First-principles data

DFT-PBEsol predicts that Fe2WCSn in #123 ((001) biaxial strain, ε = +1%) has a cell volume per atom of 12.9 Å3/atom. MACE-MPA-0 (machine-learned potential) gives La4Pt2Pd2As3P in C2 (+1% biaxial strain in the (001) plane) a strain energy Es of 2.827 meV per atom and a mean biaxial stress (tension positive) of 1.972 GPa. SOGGA predicts that GaAs5Se6Te3 in #156 ((0001) biaxial strain, ε = +3%) has a computed band-gap energy of 0.15 eV. DFT-HSE06 predicts that LiS in P63/mmc (+1.5% biaxial strain in the (0001) plane) has a cell length a of 4.022 Å, a c lattice constant of 9.556 Å, a density of 1.935 g cm⁻³, a mean nearest-neighbour (NN) spacing of 2.368 Å, a distance from lithium to the closest atom in its first coordination shell of 2.553 Å and a maximum first-shell bond length around lithium of 2.675 Å.